When Cu10In5B5As2S18 [P1] (close pair) is calculated with r2SCAN, the E(pair) − E(isolated defects) is -0.069 eV.
When the monoclinic BaSrCrO4 (010) surface [#11] (8.7 Å film) is calculated with r2SCAN, the surface energy is 0.6 J/m^2.
We ran LDA on a Cd_Li center (6-fold site) in monoclinic Li2CrCl4 [#15] (1 in 8) (remark: not the ground state) and found that its calculated energy gap between occupied and unoccupied states is 0.000 eV.
When the (100) surface of Cd5S3Se2 [Imm2] (8.4 Å film) is calculated with mTASK, the ionisation energy is 6.1 eV.
We ran rev-vdW-DF2 on a neutral Vac_Si center (site 3 of 7) in monoclinic PdNi7GeSi7 [#6] (32-atom cell, from the pure elements) (remark: doubtful: it includes the strain energy of another functional's geometry) and found that its E_form is 1.7 eV.
We ran r2SCAN+SOC on a neutral Si interstitial in BaMg2PtSi [I4mm] (25-atom cell, from the pure elements) (remark: doubtful: it includes the strain energy of another functional's geometry) and found that its E_form is 0.9 eV.
We ran rVV10 on ZrTiSnS6 [R3] (remark: doubtful: the gap is so narrow that the bands may be inverted) and found that its hole effective mass (harmonic mean over directions) is 0.813 m_0.
We ran HSE06 on a Sc_Hf center in tetragonal HfTiGa2 [#123] (1 in 8) and found that its electronic density of states near the Fermi level (within about 0.4 eV) is 0.482 states/eV per atom.
We ran PBEsol on monoclinic In3BiSe [#11] and found that its lowest ω_opt(Γ) (< 0 if imaginary) is 20.19 cm^-1.
When a neutral Xe_i center in hexagonal Y6RhIn2 [#189] (27-atom cell) is calculated with r2SCAN, the largest host-atom relaxation distance is 1.380 Å.
When a neutral Vac_P center (site 1 of 2) in monoclinic RbK3Au2P2 [#6] (32-atom cell, from the pure elements) is calculated with HSE06 (remark: doubtful: it includes the strain energy of another functional's geometry), the E_form is 3.0 eV.
We ran MACE-MPA-0 (machine-learned potential) on tetragonal perovskite SnTiO3 [P4mm] and found that its atomic volume is 15 Å³/atom.
We ran mBJ on Na substituting for Mg in Mg6MnO8 [Fm-3m] (16.7% Na) and found that its calculated max. energy gap near E_F is 0.980 eV and its calculated energy gap between occupied and unoccupied states is 0.778 eV.
We ran HSE06 on monoclinic Rh8CoNi [#10] (remark: doubtful) and found that its ΔH_f is -0.1 eV per atom.
We ran r2SCAN on tetragonal CsBrF [#139] and found that its atomic volume is 31 Å³/atom.
When a neutral Vac_Ir center in orthorhombic Sc3Ir2Cu [#65] (24-atom cell, from the pure elements) is calculated with HSE06 (remark: doubtful: it includes the strain energy of another functional's geometry), the E_form is 2.5 eV.